DFT results

| crystal | symmetry | case | method | result |
|---|---|---|---|---|
| SrLaIn | No. 62 | spin-restricted | r2SCAN | E_form -0.5 eV per atom |
| NaBaBO₃ | No. 12 | - | AFQMC on cohesion (against r²SCAN) | auxiliary-field quantum Monte Carlo correction to the cohesive energy -0.07 eV per atom |